{"formula": "SrPd3Rh4O12", "sg": "Im-3", "xc": "DFT-r2SCAN", "lightness (L*)": 65, "CIELAB a*": -2, "yellowness (b*)": -8, "chroma (C*ab)": 8}
{"formula": "SrFeZnP", "sg": "P4/nmm", "xc": "r2SCAN+rVV10", "largest sphere-integrated spin magnetisation [μ_B]": 2.35}